First-principles data

ωB97M-V//ωB97X-D3(BJ) gives H atom loss from gaseous H2SO4 to form HOSO3 (parent molecule: sulfuric acid) (remark: not checked against measurements) a bond dissociation energy (BDE) at 0 K of 4.66 eV.
r²SCAN predicts that Si3N4 (P6_3/m, No. 176) (β-Si3N4 structure, uniaxial tensile stress along [10-10]) (remark: not checked against measurements) has an ε_eng at peak tensile stress of 21.6 %.
PBE0-D3(BJ)/SMD//B3LYP-D4 predicts that the aqueous cleavage of the Ge-O bond of Ge(OH)3-OSiH3 (a cluster model of SiGe's oxide) by acetic acid (3 additional explicit water molecules, 1 M etchant, associative mechanism) (remark: this method missed its lab check) has a relative Gibbs energy of the pre-reactive complex (25 °C, separated reactants as zero) of 17.2 kJ/mol, a free-energy difference at 25 °C (first intermediate, an adduct, minus separated reactants) of 33.4 kJ/mol, a Gibbs free energy of the second transition state (H transfer) relative to the separated reactants at 25 °C of 55.3 kJ/mol, a ΔG(IM2) relative to isolated reactants (adduct, T = 25 °C) of 49.1 kJ/mol, a free energy at 25 °C of the third activated complex (cleavage of the Ge-O bond) with the separated reactants taken as zero of 50.2 kJ/mol and a ΔG of the product complex vs. separated reactants (25 °C) of 31.3 kJ/mol.
transition-state theory on rev-vdW-DF2//r²SCAN+rVV10 predicts that NH3 adsorbed on a full inhibitor layer of acetic acid (bound by AcOH + OH* → C2H3O2* + H2O; 3.4 per nm²) on a-SiO2 slab with 4.1 surface OH per nm² (slab cell with a surface area of 1.45 nm²) (remark: r2SCAN+rVV10 missed its lab check on layers' densities and losses; one patch of a glass that a learned potential made; the slab has a lower form) has an Arrhenius activation energy of molecular desorption at 250 °C of 0.40 eV, a base-10 logarithm of the rate constant for desorption of the intact molecule in s⁻¹ at 150 °C of 10.8, a base-10 logarithm of the rate constant for desorption of the intact molecule in s⁻¹ at 250 °C of 11.7, a base-10 logarithm of the rate constant for desorption of the intact molecule in s⁻¹ at 350 °C of 12.3 and a base-10 logarithm of the rate constant for desorption of the intact molecule in s⁻¹ at 450 °C of 12.7.
ωB97X-D3(BJ) predicts that the gas-phase abstraction Cu(acac)2 + H → Cu(CH3C(O)CHC(CH2)O)(acac) + H2 (acac: acetylacetonate) has an entropy of activation at 298 K and 1 bar relative to the separated reactants on the triplet path of -85.9 J/(mol K) and a ΔE_ZPE (triplet TS minus separated reactants) of -6.5 kJ/mol.
r²SCAN+rVV10 predicts that a C atom (bonded to O and 2 C; one of 2 alike) of intact adsorbed acetylacetone (enol) on Ru(0001)-(2×2) with 0.25 ML of O in hcp sites (0.99 nm⁻² coverage) has a bond distance R(C–O) of 1.27 angstrom, a lower end of the C–C bond-length range of 1.42 angstrom, a maximum C–C bond length of 1.49 angstrom and a z − z(top heavy atom of the adsorbate-free surface) of 2.0 angstrom.
RPBE on rescaled r²SCAN geometries gives carbon trapped by the nickel vacancy in Ni2Al3 (P-3m1, No. 164) (C coordinated by 4 Al) (remark: not checked against measurements) a binding energy of interstitial carbon to the vacancy excluding ZPE (positive for attraction) of 0.92 eV and an Eb(C–vacancy) for interstitial C (positive = bound, incl. r²SCAN ZPE) of 0.96 eV.
rev-vdW-DF2 gives adsorbed SiHF3 on Co/Si-terminated CoSi(100) (remark: this method missed its lab check) a ΔE_ads (negative for stable adsorption) of -1.18 eV and a formation energy w.r.t. HF(g) + SiH4(g) + H2(g) of -5.09 eV.
ωB97X-D3(BJ) predicts that gaseous CuCp(C2Me2)⁻ (doublet, anion of: (2-butyne)(cyclopentadienyl)copper) (remark: the ion is at best metastable) has a shortest central atom–ligand distance d(Cu–C) of 1.957 angstrom, a longest Cu–C distance from the central atom to a ligand of 2.882 angstrom and a C2Me2-Cu-Cp angle of 141 degrees.
rev-vdW-DF2 with HSE06 band edges gives interstitial Ru in α-BeO (each chemical potential set to the energy per atom of the pure element) (remark: a lower state may be missing; an unsure finite-size correction; not checked against measurements) a defect formation energy at mid-gap of 12.48 eV and a q minimizing the formation energy E_f(q) at EF = Eg/2 above the VBM of 2 e.
RPBE on rescaled rev-vdW-DF2 geometries gives Si in place of one Ir atom 0.6 Å below the Si-terminated IrSi(011) surface (axes b < a < c, Si relaxes off the site) (remark: the same calculation in rev-vdW-DF2 missed its lab check on pure metals; metastable, as the impurity lies lower away from the site; reference state: a whole plane shifted sideways, so it may depend on the slab's size) a ΔE_seg (this site minus the equivalent site at 3.5 Å depth) of -0.49 eV.
r²SCAN+rVV10 gives EtOH adsorbed on bare rutile SnO2(110) (undissociated, 0.78 molecules/nm²) an E_def,surf of 0.35 eV, an adsorbate strain energy (distortion/interaction analysis) of 0.33 eV, an adsorbate-slab interaction energy, excluding deformation energies of -2.72 eV and a nonlocal correlation contribution to the adsorption energy (dispersion) of -0.34 eV.
r²SCAN-D4//ωB97X-D3(BJ) gives the gas-phase dissociation SiH3(iPr-amd) → SiH2(iPr-amd) + H (iPr-amd: N,N'-diisopropylacetamidinato) (remark: not checked against measurements) a bond dissociation energy (BDE) at 0 K of 3.56 eV.
HSE06-D3(BJ)//r²SCAN+rVV10 predicts that the reaction O-Hf(NEtMe)3* + OH → O-Hf(NEtMe)2(OH)* + NEtMe (ligand's substitution by a radical; following O-H* + Hf(NEtMe)4 → O-Hf(NEtMe)3* + HNEtMe; the grafted Hf is bonded to two O of the surface) on hydroxylated monoclinic HfO2(-111), with 2.3 terminal OH and 2.3 bridging OH per nm² (1.31 nm² cell) (remark: not checked against measurements) has an overall reaction energy, from separated reactants to separated products of -1.80 eV and a reaction energy at the most stable site found, from separated reactants to separated products of -1.90 eV.
optB88-vdW//rev-vdW-DF2 gives the loss of one O atom from adsorbed MoO2Br2 to the Mo(111) surface, leaving MoOBr2* and O* (remark: this method puts whole depositions too far uphill) a reaction energy relative to isolated adsorbed species, without coadsorbate interactions of -0.01 eV.
PBE0-D3(BJ) on r²SCAN+rVV10 geometries predicts that the reaction Si-N + H2O → Si-OH + H-N of one molecule with one Si-N bond in a-SiN:H with 20 at.% H (Si44N62H26 model) (a single typical 1.71 Å bond between the attacked Si (bound to 4 N) and the leaving N (bound to 3 Si, angles to the bond 111° and 131°)) (remark: barely checked against measurements; the glass is a bond-switching model; other bonds change too; probably about 0.2 eV too low, to judge by coupled cluster on molecules; the attacked bond doesn't fully break) has an E(TS) − E(free molecule) − E(empty glass) of 1.94 eV and a barrier to reaction from the molecule's energetically most favourable state beside the bond of 1.49 eV.